wurtzite ZnO with 4.17% of the anions replaced by S (stress-free, Zn48O46S2 cell, uniform polarization reversal through the layered hexagonal structure) was studied in LDA (remark: the same calculation in r2SCAN+rVV10 missed its lab check; real films switch at far lower fields), where its intrinsic coercive field from the path's steepest slope (forward) equals 22.4 MV/cm and its intrinsic coercive field from the path's steepest slope (backward) equals 22.5 MV/cm.
Within r²SCAN+rVV10, polar orthorhombic (Pca21) Hf0.5Zr0.5O2 with Mg on 6.25% of the cation sites and compensating vacancies on 3.12% of the O sites ((111) film at +2% biaxial strain, one quasi-random Hf15Zr15Mg2O62 cell, uniform polarization reversal through the tetragonal structure) (remark: this method missed its lab check; the tetragonal structure is distorted; real films switch at far lower fields) is found to have an intrinsic coercive field from the path's steepest slope (forward) of 7.5 MV/cm and an intrinsic coercive field from the path's steepest slope (backward) of 8.7 MV/cm.
polar orthorhombic (Pca21) Hf0.5Zr0.5O2 with Y on 12.5% of the cation sites and Mo on 6.25% of the cation sites (stress-free, one quasi-random Hf13Zr13Y4Mo2O64 cell, uniform polarization reversal through the tetragonal structure) was studied in r2SCAN (remark: the same calculation in r2SCAN+rVV10 missed its lab check; the tetragonal structure is distorted; real films switch at far lower fields), where its intrinsic coercive field from the path's steepest slope (forward) equals 8.2 MV/cm and its intrinsic coercive field from the path's steepest slope (backward) equals 8.2 MV/cm.
Within r2SCAN, HfO2 (polar orthorhombic, No. 29) doped with Gd on 12.5% of cation sites and F on 6.25% of anion sites (stress-free, one quasi-random Hf28Gd4O60F4 cell, uniform polarization reversal with oxygen crossing the cation planes, through Pbcm) (remark: the same calculation in r2SCAN+rVV10 missed its lab check; real films switch at far lower fields) is found to have an intrinsic coercive field from the path's steepest slope (forward) of 17.4 MV/cm and an intrinsic coercive field from the path's steepest slope (backward) of 16.9 MV/cm.
polar orthorhombic (Pca21) HfO2 with In on 6.25% of the cation sites and compensating vacancies on 1.56% of the O sites ((001) film at -2% biaxial strain, one quasi-random Hf30In2O63 cell, uniform polarization reversal with the polar and spacer layers swapping roles) was studied in LDA (remark: the same calculation in r2SCAN+rVV10 missed its lab check; real films switch at far lower fields), where its intrinsic coercive field from the path's steepest slope (forward) equals 15.1 MV/cm and its intrinsic coercive field from the path's steepest slope (backward) equals 13.4 MV/cm.
polar orthorhombic (Pca21) ZrO2 with In on 6.25% of the cation sites and compensating vacancies on 1.56% of the O sites ((001) film at 0% biaxial strain, one quasi-random Zr30In2O63 cell, uniform polarization reversal with the polar and spacer layers swapping roles) was studied in LDA (remark: the same calculation in r2SCAN+rVV10 missed its lab check; real films switch at far lower fields), where its intrinsic coercive field from the path's steepest slope (forward) equals 7.9 MV/cm and its intrinsic coercive field from the path's steepest slope (backward) equals 7.3 MV/cm.
Zr-doped wurtzite AlN with Zr on 6.25% of cation sites and charge-compensating vacancies on 2.08% of cation sites ((0001) film at 0% biaxial strain, one quasi-random Al44Zr3N48 cell, uniform polarization reversal through the layered hexagonal structure) was studied in LDA (remark: the same calculation in r2SCAN+rVV10 missed its lab check; real films switch at far lower fields), where its intrinsic coercive field from the path's steepest slope (forward) equals 28.8 MV/cm and its intrinsic coercive field from the path's steepest slope (backward) equals 28.9 MV/cm.
Within r2SCAN, wurtzite AlN alloyed with In and Y at 12.5% and 12.5% of the cation sites, respectively (stress-free, one quasi-random Al36In6Y6N48 cell, uniform polarization reversal through the layered hexagonal structure) (remark: the same calculation in r2SCAN+rVV10 missed its lab check; real films switch at far lower fields) is found to have an intrinsic coercive field from the path's steepest slope (forward) of 29.9 MV/cm and an intrinsic coercive field from the path's steepest slope (backward) of 29.7 MV/cm.
Within r2SCAN, w-AlN:(Si,C) with Si substituting 8.33% of cations and C substituting 8.33% of anions (stress-free, one quasi-random Al44Si4C4N44 cell, uniform polarization reversal through the layered hexagonal structure) (remark: the same calculation in r2SCAN+rVV10 missed its lab check; real films switch at far lower fields) is found to have an intrinsic coercive field from the path's steepest slope (forward) of 31.8 MV/cm and an intrinsic coercive field from the path's steepest slope (backward) of 32.2 MV/cm.
polar orthorhombic (Pca21) HfO2 with Ba on 3.12% of the cation sites and Nb on 6.25% of the cation sites (stress-free, one quasi-random Hf29Nb2BaO64 cell, uniform polarization reversal with oxygen crossing the cation planes, through Pbcm) was studied in r²SCAN+rVV10 (remark: this method missed its lab check; real films switch at far lower fields), where its intrinsic coercive field from the path's steepest slope (forward) equals 16.9 MV/cm and its intrinsic coercive field from the path's steepest slope (backward) equals 18.0 MV/cm.
Within LDA, polar orthorhombic Hf0.5Zr0.5O2 with Ti substituting for 12.5% of the cations ((111) film at +2% biaxial strain, one quasi-random Hf14Zr14Ti4O64 cell, uniform polarization reversal with the polar and spacer layers swapping roles) (remark: the same calculation in r2SCAN+rVV10 missed its lab check; real films switch at far lower fields) is found to have an intrinsic coercive field from the path's steepest slope (forward) of 12.4 MV/cm and an intrinsic coercive field from the path's steepest slope (backward) of 13.4 MV/cm.
Within LDA, polar orthorhombic (Pca21) HfO2 with Se on 1.56% of the anion sites (stress-free, Hf32O63Se cell, uniform polarization reversal through the tetragonal structure) (remark: the same calculation in r2SCAN+rVV10 missed its lab check; the tetragonal structure is no minimum here, so the path may pass by others; real films switch at far lower fields) is found to have an intrinsic coercive field from the path's steepest slope (forward) of 17.1 MV/cm and an intrinsic coercive field from the path's steepest slope (backward) of 17.1 MV/cm.
wurtzite ZnO alloyed with Na and Y at 16.7% and 16.7% of the cation sites, respectively (stress-free, one quasi-random Zn32Na8Y8O48 cell, uniform polarization reversal through the layered hexagonal structure) was studied in r2SCAN (remark: the same calculation in r2SCAN+rVV10 missed its lab check; real films switch at far lower fields), where its intrinsic coercive field from the path's steepest slope (forward) equals 9.5 MV/cm and its intrinsic coercive field from the path's steepest slope (backward) equals 8.2 MV/cm.
Within LDA, polar orthorhombic HfO2 with Sn substituting for 6.25% of the cations ((111) film at +2% biaxial strain, one quasi-random Hf30Sn2O64 cell, uniform polarization reversal with oxygen crossing the cation planes, through Pbcm) (remark: the same calculation in r2SCAN+rVV10 missed its lab check; real films switch at far lower fields) is found to have an intrinsic coercive field from the path's steepest slope (forward) of 18.5 MV/cm and an intrinsic coercive field from the path's steepest slope (backward) of 19.2 MV/cm.
polar orthorhombic (Pca21) HfO2 with Sr on 3.12% of the cation sites and Nb on 6.25% of the cation sites (stress-free, one quasi-random Hf29Nb2SrO64 cell, uniform polarization reversal through the tetragonal structure) was studied in PBEsol (remark: the same calculation in r2SCAN+rVV10 missed its lab check; real films switch at far lower fields), where its intrinsic coercive field from the path's steepest slope (forward) equals 15.5 MV/cm and its intrinsic coercive field from the path's steepest slope (backward) equals 14.9 MV/cm.
Within r²SCAN+rVV10, polar orthorhombic (Pca21) ZrO2 with Zn on 6.25% of the cation sites and Mo on 6.25% of the cation sites (stress-free, one quasi-random Zr28Zn2Mo2O64 cell, uniform polarization reversal through the tetragonal structure) (remark: this method missed its lab check; probably an upper bound; the tetragonal structure is distorted; real films switch at far lower fields) is found to have an intrinsic coercive field from the path's steepest slope (forward) of 6.1 MV/cm and an intrinsic coercive field from the path's steepest slope (backward) of 5.6 MV/cm.
Within r²SCAN+rVV10, ZrO2, polar orthorhombic Pca21 structure, O sublattice 1.56% vacant with no charge compensation ((001) film at 0% biaxial strain, Zr32O63 cell, uniform polarization reversal with oxygen crossing the cation planes, through Pbcm) (remark: this method missed its lab check; real films switch at far lower fields) is found to have an intrinsic coercive field from the path's steepest slope (forward) of 13.2 MV/cm and an intrinsic coercive field from the path's steepest slope (backward) of 13.2 MV/cm.
Within PBEsol, polar orthorhombic (Pca21) HfO2 with Gd on 6.25% of the cation sites and compensating vacancies on 1.56% of the O sites ((001) film at +3% biaxial strain, one quasi-random Hf30Gd2O63 cell, uniform polarization reversal with oxygen crossing the cation planes, through Pbcm) (remark: the same calculation in r2SCAN+rVV10 missed its lab check; real films switch at far lower fields) is found to have an intrinsic coercive field from the path's steepest slope (forward) of 16.9 MV/cm and an intrinsic coercive field from the path's steepest slope (backward) of 16.4 MV/cm.
Within PBEsol, polar orthorhombic (Pca21) Hf0.5Zr0.5O2 with uncompensated vacancies on 3.12% of the O sites ((111) film at 0% biaxial strain, one quasi-random Hf16Zr16O62 cell, uniform polarization reversal with the polar and spacer layers swapping roles) (remark: the same calculation in r2SCAN+rVV10 missed its lab check; real films switch at far lower fields) is found to have an intrinsic coercive field from the path's steepest slope (forward) of 14.9 MV/cm and an intrinsic coercive field from the path's steepest slope (backward) of 11.3 MV/cm.
Within r²SCAN+rVV10, polar orthorhombic (Pca21) ZrO2 with Sr on 6.25% of the cation sites and Mo on 6.25% of the cation sites (stress-free, one quasi-random Zr28Sr2Mo2O64 cell, uniform polarization reversal with the polar and spacer layers swapping roles) (remark: this method missed its lab check; real films switch at far lower fields) is found to have an intrinsic coercive field from the path's steepest slope (forward) of 7.7 MV/cm and an intrinsic coercive field from the path's steepest slope (backward) of 6.4 MV/cm.
polar orthorhombic (Pca21) ZrO2 with Sr on 6.25% of the cation sites and Nb on 12.5% of the cation sites (stress-free, one quasi-random Zr26Nb4Sr2O64 cell, uniform polarization reversal through the tetragonal structure) was studied in PBEsol (remark: the same calculation in r2SCAN+rVV10 missed its lab check; the tetragonal structure is distorted; real films switch at far lower fields), where its intrinsic coercive field from the path's steepest slope (forward) equals 7.5 MV/cm and its intrinsic coercive field from the path's steepest slope (backward) equals 12.9 MV/cm.
wurtzite ZnO alloyed with Na and Al at 8.33% and 8.33% of the cation sites, respectively (stress-free, one quasi-random Zn40Na4Al4O48 cell, uniform polarization reversal through the layered hexagonal structure) was studied in r²SCAN+rVV10 (remark: this method missed its lab check; real films switch at far lower fields), where its intrinsic coercive field from the path's steepest slope (forward) equals 14.9 MV/cm and its intrinsic coercive field from the path's steepest slope (backward) equals 15.2 MV/cm.
Within LDA, polar orthorhombic (Pca21) ZrO2 with La on 12.5% of the cation sites and W on 6.25% of the cation sites (stress-free, one quasi-random Zr26La4W2O64 cell, uniform polarization reversal through the tetragonal structure) (remark: the same calculation in r2SCAN+rVV10 missed its lab check; probably an upper bound; the tetragonal structure is distorted; real films switch at far lower fields) is found to have an intrinsic coercive field from the path's steepest slope (forward) of 10.3 MV/cm and an intrinsic coercive field from the path's steepest slope (backward) of 11.8 MV/cm.
Within LDA, GaN (wurtzite), Lu content 33.3% of cation sites ((0001) film at 0% biaxial strain, one quasi-random Ga32Lu16N48 cell, uniform polarization reversal through the layered hexagonal structure) (remark: the same calculation in r2SCAN+rVV10 missed its lab check; real films switch at far lower fields) is found to have an intrinsic coercive field from the path's steepest slope (forward) of 27.8 MV/cm and an intrinsic coercive field from the path's steepest slope (backward) of 27.9 MV/cm.